When a vanadium-for-tungsten substitution (next to 3 S and 3 Se) in W2SSe3 (P3m1) (1 in 8) is calculated with PBE+D3(BJ), the substitution energy is -0.29 eV. When a scandium-for-zirconium substitution (Sc_Zr) (site 2 of 3) in HfZr3CN3 (R3m) (1 in 12) is calculated with GGA-PBE, the substitution energy is -0.10 eV.